Q: What does GGA-PBEsol give for a neutral Tl-site vacancy (V_Tl) (6-fold site) in Tl5Se2I (space group I4/mcm, No. 140) (32-atom cell, from the pure elements)?
A: The formation enthalpy is 0.71 eV.

Q: What does MACE-MPA-0 (machine-learned potential) give for a neutral P vacancy (6-fold site) in FeCo6P4 (space group P-6m2) (33-atom cell, from the pure elements) (remark: not the ground state)?
A: The formation enthalpy is 3.09 eV.

Task: estimate the r2SCAN+D3(BJ) result for a neutral Sn-site vacancy (V_Sn) (4-fold site) in Sn2Ge3SiN8 (space group R3m, No. 160) (28-atom cell, from the pure elements).
Answer: formation enthalpy 8.06 eV

Task: estimate the HSE result for a neutral Ge-on-Si antisite defect (Ge_Si) in Ir2CaSiGe (space group P4/nmm, No. 129) (30-atom cell, from the pure elements) (remark: doubtful: it includes the strain energy of another functional's geometry).
Answer: formation enthalpy 0.73 eV

Task: estimate the r²SCAN result for a neutral native N interstitial (N_i) in CrW3CN3 (space group P3m1, No. 156) (32-atom cell, from the pure elements) (remark: doubtful).
Answer: formation enthalpy 3.21 eV

Task: estimate the r2SCAN+rVV10 result for a neutral Cr-site vacancy (V_Cr) in Cr2NbSe6 (space group C2/m, No. 12) (27-atom cell, from the pure elements).
Answer: formation enthalpy 3.62 eV

Task: estimate the GGA-PBEsol result for a neutral Ca-on-Al antisite defect (Ca_Al) (next to 6 Al and 4 Ni) in Al7Ni5Ca (space group Imm2, No. 44) (26-atom cell, from the pure elements).
Answer: formation enthalpy 3.20 eV

Q: What does PET-OMat-S (machine-learned potential) give for a neutral Mo-on-Hf antisite defect (Mo_Hf) in Fe4MoHf (space group F-43m, No. 216) (24-atom cell, from the pure elements)?
A: The formation enthalpy is 0.58 eV.

Task: estimate the GGA-PBEsol result for a neutral Cr-site vacancy (v_Cr) in CoCrV2 (space group P4/mmm, No. 123) (32-atom cell, from the pure elements).
Answer: formation enthalpy 2.23 eV

Task: estimate the rev-vdW-DF2 result for a neutral I-on-Br antisite defect (I_Br) in ordered AuBr0.5I0.5 (space group Cmme, No. 67) (32-atom cell, from the pure elements) (remark: doubtful: it includes the strain energy of another functional's geometry).
Answer: formation enthalpy 0.13 eV

Q: What does r²SCAN give for a neutral O interstitial in PbCo2F6 (space group P-31m) (27-atom cell, from the pure elements) (remark: doubtful: two programs disagree under PBEsol)?
A: The formation enthalpy is 0.36 eV.

Task: estimate the PET-OMat-S (machine-learned potential) result for a neutral C interstitial in Ag2In (space group Pnma) (24-atom cell, Ag-rich).
Answer: formation enthalpy 3.49 eV

Task: estimate the LDA result for a neutral O-site vacancy (V_O) (site 3 of 3) in Sc5CO5 (space group C2/m, No. 12) (33-atom cell, from the pure elements) (remark: doubtful: it includes the strain energy of another functional's geometry).
Answer: formation enthalpy 7.19 eV

Task: estimate the WC result for a neutral Al vacancy (site 1 of 2) in GaAlSb2 (space group C222) (24-atom cell, from the pure elements) (remark: doubtful: it includes the strain energy of another functional's geometry).
Answer: formation enthalpy 2.24 eV

Q: What does HSE06+D3(BJ) give for a neutral Se-site vacancy (V_Se) (site 1 of 8) in Sn4ZrS2Se8 (space group P3m1, No. 156) (45-atom cell, from the pure elements) (remark: doubtful: it includes the strain energy of another functional's geometry)?
A: The formation enthalpy is 1.66 eV.

Task: estimate the r2SCAN+rVV10 result for a neutral Au-on-Sn antisite defect (Au_Sn) (4-fold site) in Sn12AuPd6 (space group R-3, No. 148) (38-atom cell, from the pure elements) (remark: doubtful: it includes the strain energy of another functional's geometry).
Answer: formation enthalpy 0.46 eV

Task: estimate the GGA-PBEsol result for a neutral Ge-site vacancy (V_Ge) (next to 5 Ge, 3 Mo and 2 W) in ordered W0.5Mo0.5Ge2 (space group Cmmm, No. 65) (36-atom cell, from the pure elements).
Answer: formation enthalpy 1.77 eV

Q: What does GGA-PBEsol give for a neutral Ga-site vacancy (V_Ga) (site 3 of 4) in Al3Ga4P4As3 (space group Imm2, No. 44) (28-atom cell, from the pure elements)?
A: The formation enthalpy is 3.77 eV.

Q: What does HSE give for a neutral Mg-site vacancy (V_Mg) (11-fold site) in SnAu2Mg4 (space group R-3m, No. 166) (28-atom cell, from the pure elements) (remark: doubtful: it includes the strain energy of another functional's geometry)?
A: The formation enthalpy is 0.80 eV.

Q: What does GGA-PBEsol give for a neutral native Rb interstitial (Rb_i) in Zn2CaRb2S4 (space group C2/m, No. 12) (36-atom cell, from the pure elements) (remark: doubtful)?
A: The formation enthalpy is 2.21 eV.

Task: estimate the r2SCAN+rVV10 result for a neutral Al-on-Co antisite defect (Al_Co) (next to 7 Al and 1 Ti) in Al5Co6Ti (space group Cmmm, No. 65) (36-atom cell, from the pure elements) (remark: doubtful: it includes the strain energy of another functional's geometry).
Answer: formation enthalpy 0.68 eV

Task: estimate the SOGGA result for a neutral Al-site vacancy (V_Al) in AlRh3Ca2 (space group R-3m, No. 166) (24-atom cell, from the pure elements) (remark: doubtful: it includes the strain energy of another functional's geometry).
Answer: formation enthalpy 3.48 eV

Q: What does LDA give for a neutral Si vacancy (site 1 of 2) in TiSi3C4 (space group Amm2) (64-atom cell, from the pure elements) (remark: doubtful: it includes the strain energy of another functional's geometry)?
A: The formation enthalpy is 4.68 eV.

Task: estimate the MACE-MPA-0 (machine-learned potential) result for neutral O in an interstitial position (O_i) in GaCaBa (space group P4/nmm, No. 129) (24-atom cell, from the pure elements).
Answer: formation enthalpy -4.86 eV